Simulation summary

| Compound | Symmetry | Case | Functional | Result | experiment |
|---|---|---|---|---|---|
| titania (TiO$_2$) | Ibam, #72 | - | HSE06 | calculated lowest direct bandgap 5.122 eV | TiO2 (anatase, I41/amd): smallest direct gap 3.5 eV |
| Sn$_2$Si$_5$Ge | Pm, #6 | - | PET-OMAD-S (machine-learned potential) | compression modulus 67 GPa | - |
| RbK2ReO4 | I-4 | - | LC-ωPBE | calculated lowest direct bandgap 9.264 eV; modulus of rigidity (Hill average) 14.39 GPa; VRH Young's modulus 37.53 GPa; elastic constant C$_{11}$ 79.44 GPa; elastic constant C$_{12}$ 23.16 GPa; elastic constant C$_{13}$ 22.19 GPa | - |
| Ba$_2$Ag$_2$SeTeF$_2$ | P4mm, #99 | +3% biaxial strain in the (100) plane, other dimensions held | PET-MAD-S 1.6 (machine-learned potential) | lowest q = 0 optical phonon frequency ν$_{opt}$ (minus sign if imaginary) 41.93 cm⁻¹ | - |
| In$_4$SbP$_3$ | Pm$\bar{3}$m, #221 | - | SCAN+rVV10 | average volume per atom 22.4 Å³ per atom | - |
| Li7TaO6 | R3 | +1.2% biaxial strain in the (0001) plane | r2SCAN+rVV10+SOC | ΔE vs. the undeformed cell 1.527 meV atom⁻¹; mean in-plane stress (negative in compression) 2.205 GPa | - |
| W3Ti | P4/mmm | - | r2SCAN | average DOS within approximately ±0.2 eV of the Fermi level 0.890 states/eV per atom; mean Fermi speed 5.001 10⁵ m/s; modulus of rigidity (Hill average) 71.69 GPa; VRH Young's modulus 196.9 GPa; elastic constant C$_{11}$ 350.4 GPa; elastic constant C$_{12}$ 211.2 GPa | - |
| AlBAsSb | Pmm2, #25 | +1% biaxial strain in the (001) plane | r2SCAN | distance from As to its farthest first-shell neighbor 2.438 Å; relative change in the (001) interplanar spacing -0.665 % | - |
| InAsSnS | R3m, #160 | - | PET-OMat-S (machine-learned potential) | average volume per atom 28.7 Å³ per atom | - |
| lanthanum niobium sulfide LaNbS$_4$ | C2/c, #15 | - | PBEsol+DMFT | largest screened d-shell local moment in the paramagnetic phase 0.000 μB; largest instantaneous d-electron local moment 1.630 μB | - |
| Cu$_3$Au$_2$Sn intermetallic | C2/m, #12 | -3% biaxial strain in the (010) plane | r2SCAN | average volume per atom 15.5 Å³ per atom | - |
| In2SiGeO7 | P21 | - | HSE06 | calculated band gap 4.19 eV | - |
| BeHgZn2S4 | I-42m | - | WC | enthalpy of formation -0.73 eV atom⁻¹ | - |
| BaSrI$_2$Cl$_2$ | R3m, #160 | - | LDA | calculated band gap 4.02 eV | - |
| Ba$_2$Ag$_5$LaSe$_5$S | Cm, #8 | - | r2SCAN+rVV10 | average volume per atom 25.6 Å³ per atom | - |
| magnesium lutetium nickel phosphide MgLuNi$_2$P$_2$ | P$\bar{3}$m1, #164 | - | PBEsol | enthalpy of formation -0.93 eV atom⁻¹ | - |
| alpha-mercuric sulfide | - | - | M08-SO | calculated band gap 4.26 eV | band gap 2.03 eV (α, direct) |
| strontium rhodium antimonide SrRh$_2$Sb$_2$ | P3$_2$21, #154 | - | LDA | enthalpy of formation -0.59 eV atom⁻¹ | - |
| cubic boron arsenide | F$\bar{4}$3m, #216 | +1.5% uniaxial strain along [001] | r2SCAN | lowest q = 0 optical phonon frequency ν$_{opt}$ (minus sign if imaginary) 688.8 cm⁻¹ | - |
| lithium peroxide (LiO) | P4$_2$/mnm, #136 | at 12 GPa | r2SCAN+D3(BJ)-ATM | static ε$_r$ 9.8 | - |
| indium gallium sulfide InGaS$_2$ | I4/mcm, #140 | - | HSE06 | calculated band gap 0.00 eV | - |
| HfAu$_2$ intermetallic | I4/mmm, #139 | - | SCAN+rVV10 | average volume per atom 17.7 Å³ per atom | - |
| MnCo intermetallic | Pm$\bar{3}$m, #221 | - | WC | calculated band gap 0.00 eV | - |
| dimanganese arsenide (Mn$_2$As) | P4/nmm, #129 | on the lattice of Mn2Sb | PBEsol | total magnetic moment per atom 1.77 μB/atom | - |